Hf₂SnSiO₈ (I4̄m2), Ge-on-Si substitution, 1 of 4 replaced | GGA-PBEsol | lattice constant a: 6.707 Å | lattice constant c: 6.405 Å | mean distance from the doped site to its 4 nearest neighbours: 1.763 Å | change in volume per atom: 0.766 %
InBAsBi (R3m), Se-on-Bi substitution, 14.3% Se doping | r²SCAN | lattice constant a: 4.084 Å | lattice constant c: 20.38 Å | mean distance from the doped site to its 3 nearest neighbours: 2.392 Å | change in volume per atom: -0.844 %